DFT results

r²SCAN+U run on Ba₂Cr₂Fe₄O₁₁ (#5) finished: largest atomic moment = 3.72 μB, lead of parallel spins over the best other order = -237 meV per magnetic atom
r²SCAN+U run on F₆MnNaV (#102) (remark: the magnetic order is undecided) finished: largest atomic moment = 4.26 μB, magnetisation = 0.00 T, lead of parallel spins over the best other order = 0.0 meV per magnetic atom